Simulation summary

alpha-CaF₂, neutral Oᵢ center, F-rich case, periodic cell with 48 atoms by DFT-PBEsol -> formation enthalpy 3.55 eV
ordered W₀.₅Mo₀.₅N (space group P3m1), neutral v_Mo center, periodic cell with 36 atoms by r2SCAN+SOC -> near-Fermi-level density of states (DOS, window half-width ≈ 0.4 eV) 0.490 states/eV per atom